Simulation summary

compound  system  functional  remark  result
bare β-Si3N4(0001)  C atom (bonded to 2 H, C and S) of intact adsorbed EtSH, coverage 0.67 per nm²  r²SCAN on r²SCAN+rVV10 geometries  the surface is metastable, as it has a lower form; at best metastable, as a reacted form is lower  Bader charge of C (ground state) -0.09 e; Bader charge of C (with the core hole, counting its charge) -1.06 e; adsorbate's gain of Bader electrons with the core hole (which overstates the charge transfer) 0.24
a-InGaZnO₄  O atom (bonded to 1 In, 1 Ga and 1 Zn; 3.05 Å from the defect) at interstitial H (charge -1; as H on metal; nearest metals Ga at 1.8 Å, In at 1.9 Å, Ga at 2.7 Å, Zn at 3.0 Å and In at 3.1 Å)  HSE06 on r²SCAN geometries  such values missed their lab check; a learned potential made the glass; usually not the lowest form at this charge  quadrupole coupling C_Q of ¹⁷O 6.36 MHz